Computed values

1. OsLaGe3 in I4mm, No. 107: rev-vdW-DF2 atomic volume 21 Å³ per atom
2. ordered In0.25Ga0.5Al0.25Sb0.5As0.5 in Amm2, No. 38: PBEsol+D3(BJ) alloy formation enthalpy from the Amm2 parent compounds InGa2AlSb4 and InGa2AlAs4 26.57 meV atom⁻¹
3. BiMoBaO6 in P312, No. 149: DFT-r2SCAN E_form -2.0 eV per atom
4. ordered Sc0.25Ga0.25Al0.5N in Cmmm, No. 65: HSEsol calculated E_g 3.4 eV
5. L12 GaFe3 in Pm-3m, No. 221, -1% isotropic strain within the (001) plane: vdW-DF2 lowest zone-center optical phonon frequency (negative if imaginary) 156.7 cm⁻¹
6. GaZn2NaO4 in I-42m, No. 121: DFT-PBEsol average electron effective mass 0.23 m_e
7. AlAgLaSi2 in I4mm, No. 107: DFT-PBEsol room-temperature resistivity 26 μΩ-cm
8. IrV2C in R3m, No. 160: PET-OMAD-S (machine-learned potential) modulus of rigidity (Hill average) 129.9 GPa, Hill-averaged Young's modulus 336.9 GPa, single-crystal elastic constant C11 456.9 GPa, single-crystal elastic constant C12 168.5 GPa, single-crystal elastic constant C13 185.9 GPa, single-crystal elastic constant C33 496.8 GPa
9. ZrSi2CGe2 in Imm2, +3% biaxial strain in the (100) plane: DFT-r2SCAN (remark: without LO-TO splitting) top zone-centre optical mode 800 cm⁻¹
10. half-Heusler PtScSb in F-43m, No. 216, -3% (110) biaxial strain, out-of-plane dimension fixed: DFT-HSE06 calculated E_g 0.9 eV
11. Ba3SeO6 in R-3: DFT-PBEsol modulus of rigidity (Hill average) 25.22 GPa, Hill-averaged Young's modulus 70.10 GPa, single-crystal elastic constant C11 143.5 GPa, single-crystal elastic constant C12 87.14 GPa, single-crystal elastic constant C13 85.64 GPa
12. AuNaF2 in P63/mmc, No. 194, lattice parameters set to NaAgF2 values: HSE06+BSE binding energy of the lowest Q = 0 exciton 0.733 eV